Q: What does PET-OMat-S (machine-learned potential) give for monoclinic NbO8V3 in No. 10?
A: The compression modulus is 190 GPa.

Task: estimate the rVV10 result for monoclinic C7H6Bi2 in No. 4.
Answer: compression modulus 10 GPa

Task: estimate the EAM (force field) result for rhombohedral Ni3Pt5 in No. 166.
Answer: compression modulus 234 GPa

Task: estimate the PBEsol result for trigonal La3Sb2Te in No. 164.
Answer: compression modulus 59 GPa

Q: What does MACE-MPA-0 (machine-learned potential) give for monoclinic Co2Pt2Rh in No. 12?
A: The compression modulus is 237 GPa.

Task: estimate the PET-MAD-S 1.6 (machine-learned potential) result for tetragonal Br2Cl4Cs2Te in No. 139.
Answer: compression modulus 12 GPa

Q: What does PET-OMat-S (machine-learned potential) give for monoclinic Ag3NiPt2 in No. 12 (cell parameters taken from Pt2NiCu3)?
A: The compression modulus is 381 GPa.

Task: estimate the MACE-MPA-0 (machine-learned potential) result for CuMg2GaTe4 in I-42m.
Answer: compression modulus 41 GPa